[DFT-PBEsol] BaSrCd₂As₄O₁₄ (space group P1): formation energy = -1.73 eV per atom